crystal, system, functional, remark, d_avg of the bonds involved in the stretching mode [Å], Cartesian interatomic force constant along the bond [eV/Å²], contribution of the assigned motion to the band [%]
amorphous SiO₂ surface with 4.1 OH groups per nm², "band of the antisymmetric Si-O stretch of OH bonded to Si (mixed with the bend of OH bonded to Si; one mode per cell) at the reacting site after the step O-H* + SiMe3Cl → O-SiMe3* + HCl, 1.5 nm² cell", r2SCAN+rVV10, "one small patch, and a learned potential made the glass; the product may have lower forms", 1.605, 30.2, 54